Calculated properties

## amorphous HfO2 film surface carrying 6.7 fluorine atoms per nm², reaction HfI3* + F* + SiI4(g) → HfI4* + SiFI3(g) at a top Hf atom (originally bonded to 5 F and 1 O), surface area of 1.19 nm² per cell
RPBE//r2SCAN+rVV10 results
remark: not checked against measurements; a state may be metastable; one patch of a glass that a learned potential made; the surface is metastable, as it has a lower form
reaction energy of the ligand's uptake: 0.04 eV

## Co(0001) slab with an adatom, reaction Co(PF3)2* + PF3(g) → Co(PF3)3* at the added Co atom (originally bonded to 3 Co), surface area of 1.31 nm² per cell
RPBE//r2SCAN+rVV10 results
remark: not checked against measurements; a state may be metastable
reaction energy of the ligand's uptake: -0.76 eV

## the gas-phase dissociative ionization e⁻ + CF3CH=CHCF3 → CF3CHCCF3 + H⁺ + 2 e⁻, parent molecule: (E)-1,1,1,4,4,4-hexafluoro-2-butene
PBE0-D3(BJ)//ωB97X-D3(BJ) results
minimum energy thermochemically required for the reaction at 0 K: 18.38 eV

## In-Ga-Zn oxide (amorphous, 5:1:6 metal atomic ratio), O atom (of a hydroxyl; neighbours Zn at 1.94 Å (which has 4 O), Zn at 2.22 Å (5 O), In at 2.26 Å (6 O); H at 0.991 Å; 0.99 Å from the defect) at interstitial H (charge +1; as a hydroxyl; nearest metals Zn at 2.2 Å, Zn at 2.3 Å, Zn at 2.4 Å, In at 2.8 Å and In at 2.9 Å), 1 eV broadening applied, energy calibrant: measured ZnO peak
LAK with a full core hole on r2SCAN geometries results
remark: such values missed their lab check; a learned potential made the glass
oxygen K-edge XAS onset (0.25 Mb cross-section threshold): 533.51 eV
centroid energy of the O K-edge absorption spectrum between 528 and 548 eV: 539.35 eV
O K-edge XANES peak energy (peak 1 of 2): 538.3 eV
energy of the 2nd of 2 peaks in the O K-edge XANES: 544.0 eV

## diamond cubic Si in Fd-3m, No. 227, Be(Si) center, atoms exchanged with reservoirs of the pure elements
rev-vdW-DF2 with HSE06 band edges results
remark: not checked against measurements
defect formation enthalpy with the Fermi energy at midgap: 1.67 eV
most stable charge state with the Fermi level at midgap: -2 e

## ionizing collision of an electron with a free WCl5(C2H4) molecule producing WCl4(C2H4) + Cl⁺ + 2e
ωB97M-V//ωB97X-D3(BJ) results
remark: not checked against measurements; a ground state's spin is unsure
minimum energy thermochemically required for the reaction at 0 K: 15.56 eV

## 4H-SiC in P63mc, B on C's site next to interstitial H, 4H polytype, charge -1, spin 1/2, on the quasi-cubic site of C, about Cs symmetry, nucleus: H with 1 B at 1.31 Å and 2 Si at 1.68 to 1.70 Å, part of the defect and with the most spin
HSE06 results
remark: this charge is never the stable one
¹H Fermi contact coupling: 164 MHz
¹H anisotropic hyperfine constant b (A∥ = a + 2b): 6.87 MHz
spin-up minus spin-down electron count in the atom's Voronoi cell: 0.159 electrons
integrated s spin density inside the atomic PAW sphere: 0.041 electrons
l = 1 component of the spin population in the atom's PAW sphere: 0.004 electrons

## cubic Al3Lu in Pm-3m, No. 221, Vac(Al) center
PBEsol results
remark: the same calculation in r2SCAN missed its lab check on diffusion in compounds
effective defect formation energy in the stoichiometric compound at 300 °C: 1.37 eV

## Ruddlesden-Popper Ca2TiO4, (001) film at -2% biaxial strain, space group Pbca, the ideal Ruddlesden-Popper cell's axes a ≤ b
LDA results
remark: the same calculation in PBEsol on the r2SCAN+rVV10 structure missed its lab check
optical dielectric constant ε_opt (E ∥ a): 5.24
relative permittivity at optical frequencies for E ∥ b: 5.24
high-frequency dielectric constant along c: 4.88

## cubic Au in Fm-3m, No. 225, (111) intrinsic stacking fault, εzz = +3% (z ∥ plane normal), enthalpy at the corresponding fixed σzz
RPBE on r2SCAN geometries results
remark: not checked against measurements
fault energy per unit area: 7.8 mJ/m²

## hexagonal Pd2Si in P-62m, No. 189, Si(i) center
r2SCAN results
remark: not checked against measurements; the vibrations may not be converged with the k-points; the crystal distorts easily, so it may depend on the cell; may be far off, as the crystal is nearly unstable
ν* (Vineyard), ∥ c: 0.45 THz

## the reaction HCOOH* → HCOO* + H* on Ir(111) precovered with 11.6 F per nm², 1.03 nm² cell
RPBE//rev-vdW-DF2 results
remark: the barrier may be too high, as the path starts above the reactants' lowest state; any barrier to entering the layer is left out
ETS − E(gas-phase reactant): 0.45 eV

## monoclinic HfO2(001) sandwiched between Ti3AlC(001) electrodes, O atom (bonded to 1 Ti at 1.90 Å and 2 Hf at 2.02 to 2.04 Å; 1.8 Å into the monoclinic HfO2(001) from the electrode's outer plane) in a stack
r2SCAN ΔSCF results
remark: atoms' shifts narrowly missed their lab check; one small model of the interface; the stack's own moments are left out; the oxide's binding energies are probably too high
O 1s core-electron binding energy (CEBE) from the Fermi level, with one-line calibration to experiment: 531.02 eV

## sinoite (Si2ON2), Cr(Si) center
HSE06 results
remark: this method missed its lab check on levels
full width at half maximum of the emission band at room temperature for hole capture at charge -1: 0.79 eV

## monoclinic (P21/c) Hf0.5Zr0.5O2 where Gd and Ge occupy 6.25% and 3.12% of the cation sites and compensating vacancies occupy 1.56% of the O sites, 0 GPa, Zr15Hf14Gd2GeO63 quasirandom supercell, single configuration
LDA results
remark: not checked against measurements
shortest edge length of the pseudo-cubic unit cell: 5.102 Å
length of the middle pseudocubic axis: 5.171 Å
long-axis lattice parameter of the pseudocubic cell: 5.247 Å

## (-111) face of bare monoclinic ZrO2, ordered monolayer of the carboxylic acid C9H18O2 (R-COOH → RCOO* + H*, R = octyl, H* on a surface anion)
optB88-vdW on rev-vdW-DF2 geometries results
remark: this kind of calculation missed its lab check
grafting density σ with the lower energy per molecule (tested at 2.25 and 4.51): 2.25 molecules/nm²

## ring fragment cyclo[CH(SiI2)CHCHCHCH] adsorbed on the Si-terminated TaSi2(10-12) facet
rev-vdW-DF2 results
remark: some starts fell apart, so it may be short-lived
longest I–Si bond in the adsorbed species: 2.68 Å
Si–C bond length in the adsorbate: 1.93 Å
longest C–C bond in the adsorbed species: 1.55 Å

## O-site N dopant in amorphous InGaZnO (In/Ga/Zn = 2/1/2), in place of an O atom that had two Ga neighbors at 1.78 and 1.91 Å and one In neighbor at 2.15 Å
r2SCAN results
remark: a learned potential made the glass; not checked against measurements, and a related check on crystals missed; the RPA puts such levels lower in energy; one site in one model
transition level ε(+/-) measured down from the CBM: 0.26 eV

## gaseous Mo(PF3)2, name: bis(trifluorophosphine)molybdenum
PBE0-D3(BJ)//ωB97X-D3(BJ) results
remark: not checked against measurements
anion vertical electron detachment energy (VEDE): 2.14 eV

## gas-phase EI fragmentation CHBrI2 + e⁻ → [CBrI2]⁺ + H + 2e⁻
CCSD(T)//ωB97X-D3(BJ) results
minimum energy thermochemically required for the reaction at 0 K: 11.46 eV

## orthorhombic ZrIrSi in Pnma, No. 62, at the r2SCAN equilibrium geometry, lattice constants ordered b < a < c
LAK results
Sharvin conductance per unit area through the (111) plane: 0.408 ×10¹⁵ S/m²

## monoclinic InGaZnO4 in P2/m, No. 10, Ag(Ga) center, cation-ordered supercell, global-minimum configuration found per charge state
HSEsol results
remark: the supercell may bias an open shell's anisotropy; not checked against measurements
lowest principal value of the elastic dipole tensor for q = +1, EF = E_VBM (positive = expansive): 6.1 eV
intermediate principal component of the defect elastic dipole in charge state +1, Fermi energy at the valence-band maximum, positive for a defect that expands the host: 9.4 eV
largest principal value of the elastic dipole tensor in charge state +1 with the Fermi level at the VBM (positive for lattice expansion): 11.6 eV

## F2 on bare θ-TaN(0001) with an Ta outermost layer, coverage 1.12 per nm², reacted: split into 2 × F (on Ta), 1 F-F bond opened
RPBE results
remark: the same calculation in r2SCAN+rVV10 missed its lab check; the surface is metastable, as it has a lower form
ΔE_ads, reactive, from the gas phase (exothermic < 0): -8.98 eV

## amorphous In-Zn mixed oxide with a molar In-to-Zn ratio of 1:1, O atom (bonded to 1 In and 3 Zn at 1.98 to 2.15 Å), no defects, quench #2
LAK on r2SCAN geometries results
remark: such values missed their lab check; a learned potential made the glass
¹⁷O quadrupole coupling constant (C_Q): 1.85 MHz